DFT results

r2SCAN+rVV10 predicts that single Ni atom on freestanding pristine monolayer WSe<sub>2</sub> in the 1H phase (landing site, 81 atoms in the sheet supercell) has an absolute HOMO level on the vacuum scale, atom side of -5.13 eV and a lowest unoccupied eigenvalue aligned to the electrostatic vacuum potential on the atom's side of -3.55 eV. r2SCAN+rVV10 gives one gallium atom on an unsupported 1T-PtS<sub>2</sub> monolayer with two sulfur vacancies, one on each side, at the closest possible distance (landing site, 46 atoms in the sheet supercell) an absolute HOMO level on the vacuum scale, atom side of -5.72 eV and a lowest unoccupied eigenvalue aligned to the electrostatic vacuum potential on the atom's side of -5.14 eV. HSE06+rVV10 on r2SCAN+rVV10 geometries predicts that a lone molybdenum (Mo) atom on free-standing pristine monolayer h-BN, lattice stretched 6% in both in-plane directions (landing site, 72 atoms in the sheet supercell) has an absolute HOMO level on the vacuum scale, atom side of -4.46 eV and a lowest unoccupied eigenvalue aligned to the electrostatic vacuum potential on the atom's side of -1.78 eV. HSE06+rVV10 on r2SCAN+rVV10 geometries predicts that Al adatom on a free-standing 1H-MoS<sub>2</sub> monolayer with two neighbouring V_S2 column vacancies, top and bottom S missing in each (landing site, 77 atoms in the sheet supercell) has an absolute HOMO level on the vacuum scale, atom side of -5.99 eV and a lowest unoccupied eigenvalue aligned to the electrostatic vacuum potential on the atom's side of -4.80 eV. r2SCAN+rVV10 predicts that one Hf atom on free-standing monolayer 1T-ZrS2 with one S vacancy in the upper face (where it lands from above, in a periodic sheet of 47 atoms) has an absolute HOMO level on the vacuum scale, atom side of -5.03 eV and a lowest unoccupied eigenvalue aligned to the electrostatic vacuum potential on the atom's side of -4.66 eV. HSE06+rVV10 on r2SCAN+rVV10 geometries gives one Sc atom on free-standing pristine hexagonal bilayer SiO2 (where it lands, in a periodic sheet of 84 atoms) an absolute HOMO level on the vacuum scale, atom side of -2.85 eV and a lowest unoccupied eigenvalue aligned to the electrostatic vacuum potential on the atom's side of -2.22 eV. HSE06+rVV10 on r2SCAN+rVV10 geometries predicts that one Ag atom on free-standing monolayer 1H-MoSe2 with a vacancy of one Mo and three of its Se neighbours (cut from the upper face) (where it lands from above, in a periodic sheet of 77 atoms) has an absolute HOMO level on the vacuum scale, atom side of -5.52 eV and a lowest unoccupied eigenvalue aligned to the electrostatic vacuum potential on the atom's side of -4.51 eV. r2SCAN+rVV10 predicts that a single Pd adatom on free-standing monolayer h-BN with an H-terminated six-atom ring vacancy (6 rim atoms, one H each) (landing site, 72 atoms in the sheet supercell) has an absolute HOMO level on the vacuum scale, atom side of -4.68 eV and a lowest unoccupied eigenvalue aligned to the electrostatic vacuum potential on the atom's side of -1.90 eV.